Calculated properties

amorphous InGaZnO4 of low density (4.75 g/cm³), O atom (bonded to 2 In and 1 Ga; 3.60 Å from the defect) at an O vacancy holding one H (charge -1; as H on metal; the missing O was bonded to 3 In; nearest metals In at 2.0 Å, In at 2.6 Å, In at 2.9 Å, Zn at 3.1 Å and In at 3.6 Å) by LAK on r2SCAN geometries (remark: such values missed their lab check; a learned potential made the glass; metals trap two of the electrons, and in HSE06 such forms are almost never as stable as charge +1) → ¹⁷O quadrupole coupling constant (C_Q) 4.08 MHz
a-InGaO (In:Ga = 1:1), O atom (bonded to 3 In and 1 Ga; 2.99 Å from the defect) at an O vacancy (charge +2; the missing O was bonded to 1 In and 2 Ga; nearest metals Ga at 1.8 Å, In at 2.3 Å, Ga at 2.7 Å, Ga at 2.8 Å and In at 3.2 Å) by r2SCAN (remark: such values missed their lab check; a learned potential made the glass; includes a lasting rearrangement of the glass) → ¹⁷O quadrupole coupling constant (C_Q) 2.18 MHz, quadrupole asymmetry parameter η 0.88
amorphous InGaZnO_x (In/Ga/Zn molar ratio 2/1/1), O atom (bonded to 1 In, 1 Ga and 1 Zn; 3.28 Å from the defect) at an O vacancy holding two H (charge +2; as one H on metal and a hydroxyl; the missing O was bonded to 3 In and 1 Zn; nearest metals Zn at 1.8 Å, In at 2.1 Å, In at 2.4 Å, In at 2.4 Å and Ga at 3.8 Å) by HSE06 on r2SCAN geometries (remark: such values missed their lab check; a learned potential made the glass) → ¹⁷O quadrupole coupling constant (C_Q) 4.89 MHz
amorphous InGaZnO_x (In/Ga/Zn molar ratio 3/1/1), O atom (bonded to 1 In and 3 Zn; 3.18 Å from the defect) at an O vacancy (charge 0; the missing O was bonded to 3 In; nearest metals In at 1.7 Å, In at 2.0 Å, In at 2.6 Å, Zn at 3.3 Å and In at 3.6 Å) by r2SCAN (remark: such values missed their lab check; a learned potential made the glass) → ¹⁷O quadrupole coupling constant (C_Q) -3.41 MHz, quadrupole asymmetry parameter η 0.66
amorphous InGaZnO_x (In/Ga/Zn molar ratio 1/3/6), O atom (bonded to 2 Ga and 1 Zn at 1.82 to 2.06 Å), quenched structure 3, no defects by r2SCAN with semicore states (remark: such values missed their lab check; a learned potential made the glass) → ¹⁷O quadrupole coupling constant (C_Q) 4.60 MHz
amorphous InGaZnO_x (In/Ga/Zn molar ratio 1/3/2), O atom (bonded to 1 Ga and 3 Zn; 3.45 Å from the defect) at an O vacancy holding one H (charge +1; as H on metal; the missing O was bonded to 1 In, 1 Ga and 2 Zn; nearest metals Ga at 1.8 Å, Zn at 1.9 Å, In at 2.4 Å, Zn at 2.6 Å and Ga at 3.6 Å) by HSE06 on r2SCAN geometries (remark: such values missed their lab check; a learned potential made the glass) → ¹⁷O quadrupole coupling constant (C_Q) -2.97 MHz
amorphous InGaZnO_x (In/Ga/Zn molar ratio 10/1/1), O atom (bonded to 4 In; 2.98 Å from the defect) at an O vacancy (charge 0; the missing O was bonded to 3 In; nearest metals In at 1.7 Å, In at 2.1 Å, In at 2.1 Å, In at 3.1 Å and In at 3.6 Å) by r2SCAN (remark: such values missed their lab check; a learned potential made the glass) → ¹⁷O quadrupole coupling constant (C_Q) -1.46 MHz, quadrupole asymmetry parameter η 0.82
amorphous In-Ga oxide (In:Ga = 2:1), O atom (bonded to 2 In and 1 Ga; 2.24 Å from the defect) at interstitial H (charge +1; as a hydroxyl; nearest metals In at 2.6 Å, In at 2.6 Å, In at 2.9 Å, In at 3.2 Å and Ga at 3.4 Å) by LAK on r2SCAN geometries (remark: such values missed their lab check; a learned potential made the glass) → ¹⁷O quadrupole coupling constant (C_Q) 3.95 MHz
amorphous InGaZnO_x (In/Ga/Zn molar ratio 2/2/1), O atom (bonded to 1 In and 2 Ga at 1.86 to 2.20 Å), quenched structure 3, no defects by r2SCAN (remark: such values missed their lab check; a learned potential made the glass) → ¹⁷O quadrupole coupling constant (C_Q) 5.78 MHz, quadrupole asymmetry parameter η 0.78
amorphous InGaZnO_x (In/Ga/Zn molar ratio 1/1/4), O atom (bonded to 4 Zn at 1.94 to 2.08 Å), quenched structure 4, no defects by r2SCAN with semicore states (remark: such values missed their lab check; a learned potential made the glass; the sign means little, as η is near 1) → ¹⁷O quadrupole coupling constant (C_Q) 3.37 MHz
amorphous Ga$_{2}$O$_{3}$, O atom (bonded to 3 Ga; 2.89 Å from the defect) at an O vacancy holding one H (charge +1; as H on metal; the missing O was bonded to 3 Ga; nearest metals Ga at 1.9 Å, Ga at 2.2 Å, Ga at 2.3 Å, Ga at 3.3 Å and Ga at 3.7 Å) by HSE06 on r2SCAN geometries (remark: such values missed their lab check; a learned potential made the glass) → ¹⁷O quadrupole coupling constant (C_Q) 5.66 MHz
amorphous InGaZnO_x (In/Ga/Zn molar ratio 1/1/2), O atom (bonded to 1 Ga and 2 Zn; 3.24 Å from the defect) at an O vacancy holding one H (charge +1; as H on metal; the missing O was bonded to 2 In and 2 Zn; nearest metals Zn at 1.9 Å, In at 2.1 Å, In at 2.5 Å, Zn at 3.0 Å and Ga at 3.4 Å) by r2SCAN (remark: such values missed their lab check; a learned potential made the glass) → ¹⁷O quadrupole coupling constant (C_Q) 3.44 MHz, quadrupole asymmetry parameter η 0.58